1. ordered Sb2Se2.5S0.5 (space group R3m, no. 160), temperature: 600, bands: hse06, carriers: holes, doping: 19: AMSET without the carriers' screening of phonons (r2SCAN's bands fitted to HSE06's, with spin-orbit coupling) S (AMSET, p = 10¹⁹ cm⁻³, T = 600 K) 307 μV K⁻¹, maximum p-type power factor at 600 K from AMSET 10.4 μW/(cm K²), p-type PF_max (AMSET, best axis, 600 K) 11.7 μW/(cm K²), thermoelectric power factor (PF) anisotropy ratio, best/worst axis, with hole doping optimized for the best axis (AMSET, T = 600 K) 1.5, maximum p-type thermoelectric figure of merit at 600 K (assumed κL) 0.38
2. Ag3Sn5P6 (space group I-43m), temperature: 600, bands: hse06, carriers: holes, doping: 19: AMSET without the carriers' screening of phonons (r2SCAN's bands fitted to HSE06's, with spin-orbit coupling) S (AMSET, p = 10¹⁹ cm⁻³, T = 600 K) 470 μV K⁻¹, maximum p-type power factor at 600 K from AMSET 48.3 μW/(cm K²), p-type PF_max (AMSET, best axis, 600 K) 48.3 μW/(cm K²), thermoelectric power factor (PF) anisotropy ratio, best/worst axis, with hole doping optimized for the best axis (AMSET, T = 600 K) 1.0, maximum p-type thermoelectric figure of merit at 600 K (assumed κL) 1.73